SrYGa [#63]; r2SCAN meta-GGA; field gradient Vzz (Sr) 4.26 ×10²¹ V/m²; field gradient's asymmetry (Sr) 0.58; quadrupole coupling size (Sr) 31.4 MHz; highest NQR line (Sr) 5.09 MHz; field gradient Vzz (Y) 5.38 ×10²¹ V/m²; field gradient's asymmetry (Y) 0.37
NaY(SeO3)2 [#33]; r2SCAN meta-GGA; elastic constant (C11) 61.0 GPa; elastic constant (C12) 32.8 GPa; elastic constant (C13) 29.3 GPa; elastic constant (C22) 49.7 GPa; elastic constant (C23) 14.6 GPa; elastic constant (C33) 104 GPa